{"formula": "In₂Al₄P₃Bi₃", "sg": "P3m1, no. 156", "xc": "MACE-MPA-0 (machine-learned potential)", "remark": "doubtful: it relaxed to a cell whose proportions differ from the given one's by over 8%", "E_f [eV atom⁻¹]": -0.13}
{"formula": "TiPtS₄", "sg": "P3̄m1, no. 164", "case": "on the lattice of TiPtSe4", "xc": "r2SCAN+D3(BJ)-ATM", "theoretical smallest valence-to-conduction band gap at the same k-point [eV]": 0.623}
{"formula": "HfNbTa₂C₄", "sg": "P2/m, no. 10", "xc": "PET-OMat-S (machine-learned potential)", "V/N [Å^3/atom]": 11.6}
{"formula": "TaMo₂CrO₆", "sg": "R3, no. 146", "xc": "PBEsol", "remark": "doubtful; without LO-TO splitting", "highest phonon wavenumber at q = 0 (without LO–TO splitting) [cm-1]": 659}